{"compound": "amorphous Al₂O₃ with a surface fluorine density of 7.2 nm⁻²", "system": "surface Al atom (bonded to F and 4 O, and to Cl of the adsorbate; 1.7 Å below the adsorbate-free surface's top heavy atom) beside intact adsorbed AlCl3, surface coverage 0.90 nm⁻²", "method": "PBEsol ΔSCF on r²SCAN+rVV10 geometries", "remark": "its lab check passed, but had no case like this; one small patch, and a learned potential made the glass; the surface is metastable, as it has a lower form; a bond of the surface opens", "core-level Al 2p3/2 binding-energy shift (relative to the substrate's own line) [eV]": 0.54}